Calculated properties

LaRuRh2B (No. 123); DFT-r2SCAN; R(450 nm) 54 %; R(550 nm) 50 %; R(633 nm) 46 %; R(650 nm) 46 %
Sc4CCl6 (No. 55); DFT-r2SCAN; R(450 nm) 14 %; R(550 nm) 27 %; R(633 nm) 25 %; R(650 nm) 23 %
Ti5Ge2Bi (I4/mcm); DFT-r2SCAN; R(450 nm) 45 %; R(550 nm) 47 %; R(633 nm) 48 %; R(650 nm) 48 %
BaRh3BAs (No. 63); DFT-r2SCAN; R(450 nm) 45 %; R(550 nm) 51 %; R(633 nm) 51 %; R(650 nm) 51 %
Ca3Cu4Si4 (No. 71); DFT-r2SCAN; R(450 nm) 42 %; R(550 nm) 38 %; R(633 nm) 36 %; R(650 nm) 36 %
V2Rh9Pt (P4/mmm); DFT-r2SCAN; R(450 nm) 75 %; R(550 nm) 76 %; R(633 nm) 76 %; R(650 nm) 77 %
MgPd6In (No. 107); DFT-r2SCAN; R(450 nm) 59 %; R(550 nm) 62 %; R(633 nm) 62 %; R(650 nm) 63 %
LaMg5Pt2 (No. 71); DFT-r2SCAN; R(450 nm) 62 %; R(550 nm) 64 %; R(633 nm) 71 %; R(650 nm) 72 %
Pd3S2 (R32); DFT-r2SCAN; R(450 nm) 53 %; R(550 nm) 58 %; R(633 nm) 58 %; R(650 nm) 59 %
PbTaS2 (P63/mmc); DFT-r2SCAN; R(450 nm) 38 %; R(550 nm) 37 %; R(633 nm) 35 %; R(650 nm) 35 %
Ta4NiGa (No. 124); DFT-r2SCAN; R(450 nm) 51 %; R(550 nm) 55 %; R(633 nm) 57 %; R(650 nm) 56 %
MgTi2Ta (No. 123); DFT-r2SCAN; R(450 nm) 49 %; R(550 nm) 54 %; R(633 nm) 59 %; R(650 nm) 59 %
TaRhGe (No. 62); DFT-r2SCAN; R(450 nm) 49 %; R(550 nm) 54 %; R(633 nm) 54 %; R(650 nm) 55 %
Pd2Au5Ga (Pbam); DFT-r2SCAN; R(450 nm) 51 %; R(550 nm) 57 %; R(633 nm) 62 %; R(650 nm) 64 %
La4PtAu3 (No. 25); DFT-r2SCAN; R(450 nm) 37 %; R(550 nm) 53 %; R(633 nm) 61 %; R(650 nm) 61 %
LuScO2 (No. 166); DFT-r2SCAN; R(450 nm) 42 %; R(550 nm) 52 %; R(633 nm) 46 %; R(650 nm) 45 %
La3MgAg4 (No. 123); DFT-r2SCAN; R(450 nm) 54 %; R(550 nm) 61 %; R(633 nm) 63 %; R(650 nm) 63 %
HfZrPd4Zn2 (No. 123); DFT-r2SCAN; R(450 nm) 36 %; R(550 nm) 34 %; R(633 nm) 36 %; R(650 nm) 39 %
SrPdPtP (No. 44); DFT-r2SCAN; R(450 nm) 46 %; R(550 nm) 41 %; R(633 nm) 41 %; R(650 nm) 42 %
La6Co2Ru (No. 12); DFT-r2SCAN; R(450 nm) 58 %; R(550 nm) 57 %; R(633 nm) 56 %; R(650 nm) 56 %
LaAu3In (No. 63); DFT-r2SCAN; R(450 nm) 56 %; R(550 nm) 62 %; R(633 nm) 69 %; R(650 nm) 70 %
La2Au3ZnSi4 (No. 115); DFT-r2SCAN; R(450 nm) 53 %; R(550 nm) 51 %; R(633 nm) 49 %; R(650 nm) 49 %
Ca5Ni2As (No. 140); DFT-r2SCAN; R(450 nm) 37 %; R(550 nm) 39 %; R(633 nm) 39 %; R(650 nm) 39 %
LiO2 (No. 71); DFT-r2SCAN; R(450 nm) 28 %; R(550 nm) 27 %; R(633 nm) 26 %; R(650 nm) 26 %
Ti2RhIr (No. 225); DFT-r2SCAN; R(450 nm) 47 %; R(550 nm) 44 %; R(633 nm) 39 %; R(650 nm) 39 %
Ba2SrAu2 (No. 127); DFT-r2SCAN; R(450 nm) 57 %; R(550 nm) 67 %; R(633 nm) 65 %; R(650 nm) 65 %
YIr2Si4 (No. 62); DFT-r2SCAN; R(450 nm) 43 %; R(550 nm) 42 %; R(633 nm) 41 %; R(650 nm) 41 %
Mg8RhBi2 (No. 12); DFT-r2SCAN; R(450 nm) 58 %; R(550 nm) 59 %; R(633 nm) 56 %; R(650 nm) 55 %
La2PdPt6B (No. 166); DFT-r2SCAN; R(450 nm) 46 %; R(550 nm) 53 %; R(633 nm) 55 %; R(650 nm) 55 %
Y3GaSi3 (Imm2); DFT-r2SCAN; R(450 nm) 46 %; R(550 nm) 53 %; R(633 nm) 50 %; R(650 nm) 49 %
U2SbO2 (No. 139); DFT-r2SCAN; R(450 nm) 31 %; R(550 nm) 32 %; R(633 nm) 35 %; R(650 nm) 36 %
La2Co2Br (No. 187); DFT-r2SCAN; R(450 nm) 42 %; R(550 nm) 48 %; R(633 nm) 43 %; R(650 nm) 41 %